{"compound": "an SnS-type monolayer of GeSe", "system": "at +1% biaxial strain, relaxed from a polar start", "method": "HSE06 on r2SCAN+rVV10 geometries", "remark": "not checked against measurements", "theoretical band-gap energy [eV]": 2.1}